First-principles data

Sc on Ga's site next to interstitial N in wurtzite GaN (P63mc) (charge 0, spin 1/2, about C1 symmetry, nucleus: N with 1 N at 1.34 Å, 1 Ga at 1.84 Å and 1 Sc at 2.01 Å, part of the defect and with the most spin) was studied in r²SCAN on HSE06 geometries, where its quadrupole coupling eQVzz/h of ¹⁴N equals -4.10 MHz and its net spin on the atom (in its Voronoi cell) equals 0.595 electrons. C on B's site next to interstitial H in BN (F-43m) (charge -1, spin 1/2, about Cs symmetry, nucleus: N with 3 B at 1.48 to 1.49 Å, 1.96 Å from the atom with the most spin) was studied in r²SCAN on HSE06 geometries (remark: this charge is never the stable one), where its quadrupole coupling eQVzz/h of ¹⁴N equals -1.89 MHz and its net spin on the atom (in its Voronoi cell) equals 0.243 electrons.